Simulation summary

- cubic ordered Na₁.₅Li₁.₅AlF₆ in Ia-3d, no. 230: r²SCAN shear modulus of elasticity 30.4 GPa, tensile modulus 76.4 GPa, Poisson's coefficient ν 0.26, D_calc 2.83 g cm⁻³, bulk modulus 52.9 GPa, universal anisotropy index (5G_V/GR + KV/KR − 6) 0.00; vs experimental value: density = 2.78 g/cm³ (cryolithionite)
- monoclinic chromium titanium selenide CrTi₂Se₄ in C2/m, no. 12: r²SCAN shear modulus of elasticity 41.2 GPa, tensile modulus 102 GPa, Poisson's coefficient ν 0.24, D_calc 5.41 g cm⁻³, bulk modulus 66.1 GPa, universal anisotropy index (5G_V/GR + KV/KR − 6) 0.14
- Sn3W(PO4)6 in R3: r²SCAN shear modulus of elasticity 40.5 GPa, tensile modulus 98.6 GPa, Poisson's coefficient ν 0.22, D_calc 3.93 g cm⁻³, bulk modulus 57.9 GPa, universal anisotropy index (5G_V/GR + KV/KR − 6) 0.70
- orthorhombic intermetallic CaIrZn in Imma, no. 74: r²SCAN shear modulus of elasticity 44.6 GPa, tensile modulus 118 GPa, Poisson's coefficient ν 0.32, D_calc 9.24 g cm⁻³, bulk modulus 111 GPa, universal anisotropy index (5G_V/GR + KV/KR − 6) 0.52
- triclinic CaBr₂·4H₂O in P-1, no. 2: r2SCAN+rVV10 shear modulus of elasticity 13.0 GPa, tensile modulus 33.7 GPa, Poisson's coefficient ν 0.29, D_calc 2.66 g cm⁻³, bulk modulus 27.1 GPa, universal anisotropy index (5G_V/GR + KV/KR − 6) 0.82
- cubic zirconium nickel boride Zr₃Ni₂₀B₆ in Fm-3m, no. 225: r²SCAN shear modulus of elasticity 90.7 GPa, tensile modulus 241 GPa, Poisson's coefficient ν 0.33, D_calc 8.44 g cm⁻³, bulk modulus 237 GPa, universal anisotropy index (5G_V/GR + KV/KR − 6) 0.01
- AuInSi2Te6 in C2/c: r2SCAN+rVV10 shear modulus of elasticity 10.7 GPa, tensile modulus 27.6 GPa, Poisson's coefficient ν 0.29, D_calc 5.83 g cm⁻³, bulk modulus 19.4 GPa, universal anisotropy index (5G_V/GR + KV/KR − 6) 3.6
- triclinic ordered CaZr₀.₅Ti₀.₅SiO₅ in P-1, no. 2: r²SCAN shear modulus of elasticity 71.5 GPa, tensile modulus 180 GPa, Poisson's coefficient ν 0.26, D_calc 3.73 g cm⁻³, bulk modulus 119 GPa, universal anisotropy index (5G_V/GR + KV/KR − 6) 0.97